Computed values

Within PBEsol on HSE06 geometries, the (Ca_{Hf} + Nb_{Hf}) complex in monoclinic hafnium oxide (P2₁/c, No. 14) (charge 0, spin 1/2, about C1 symmetry, nucleus: O with 2 Hf at 2.09 to 2.21 Å and 1 Ca at 2.27 Å, with the most spin) (remark: this charge is never the stable one) is found to have an isotropic ¹⁷O hyperfine coupling a of -19.9 MHz, an axial ¹⁷O hyperfine coupling b (A∥ = a + 2b) of -79.6 MHz, a quadrupole coupling eQVzz/h of ¹⁷O of -9.08 MHz and a net spin on the atom (in its Voronoi cell) of 0.549 electrons. Within hybrid DFT (HSE06), the (F_{O} + Ge_{Al}) complex in sapphire (alumina) (charge +1, spin 1/2, about C1 symmetry, nucleus: O with 3 Al at 1.86 to 1.98 Å and 1 Ge at 2.09 Å, 2.09 Å from the atom with the most spin) (remark: this charge is never the stable one) is found to have an isotropic ¹⁷O hyperfine coupling a of -56.5 MHz, an axial ¹⁷O hyperfine coupling b (A∥ = a + 2b) of -13.5 MHz, a quadrupole coupling eQVzz/h of ¹⁷O of 2.65 MHz, a field-gradient asymmetry η of 0.48, a net spin on the atom (in its Voronoi cell) of 0.080 electrons and a net s spin on the atom (in its PAW sphere) of 0.007 electrons. Within PBEsol on HSE06 geometries, the Os_{Zr} defect in monoclinic zirconia (P2₁/c, No. 14) (charge +3, spin 1/2, about C1 symmetry, nucleus: O with 1 Os at 1.82 Å and 2 Zr at 2.30 to 2.32 Å, 1.82 Å from the atom with the most spin) is found to have an isotropic ¹⁷O hyperfine coupling a of -0.25 MHz, an axial ¹⁷O hyperfine coupling b (A∥ = a + 2b) of -12.1 MHz, a quadrupole coupling eQVzz/h of ¹⁷O of 5.53 MHz and a net spin on the atom (in its Voronoi cell) of 0.064 electrons. The (Mg_{Zn} + Sn_{Zn}) complex in zinc oxide (charge +1, spin 1/2, about Cs symmetry, nucleus: O with 1 Sn at 2.02 Å and 3 Zn at 2.04 to 2.05 Å, 2.02 Å from the atom with the most spin, mean of 2 alike) was studied in DD-PBE0 on HSE06 geometries (remark: probably depends on the cell's size), where its isotropic ¹⁷O hyperfine coupling a equals -138 MHz, its axial ¹⁷O hyperfine coupling b (A∥ = a + 2b) equals -10.5 MHz, its quadrupole coupling eQVzz/h of ¹⁷O equals -2.65 MHz and its net spin on the atom (in its Voronoi cell) equals 0.080 electrons. The (Si_{Hf} + W_{Hf}) complex in HZO (Pc, No. 7) (polar orthorhombic phase, Hf and Zr in alternate (001) planes, charge +1, spin 1/2, about C1 symmetry, nucleus: O with 1 W at 2.08 Å and 2 Zr at 2.11 to 2.17 Å, 2.08 Å from the atom with the most spin) was studied in DD-PBE0 on HSE06 geometries, where its isotropic ¹⁷O hyperfine coupling a equals -0.94 MHz, its axial ¹⁷O hyperfine coupling b (A∥ = a + 2b) equals -5.66 MHz, its quadrupole coupling eQVzz/h of ¹⁷O equals -1.70 MHz and its net spin on the atom (in its Voronoi cell) equals 0.040 electrons.